First-principles data

## Mg5ZnGe3O12 (P1)
PBEsol+D3(BJ) results
remark: doubtful: it includes the strain energy of another functional's geometry
alloy formation enthalpy from the R-3 parent compounds Zn2GeO4 and Mg2GeO4: -1.529 meV/atom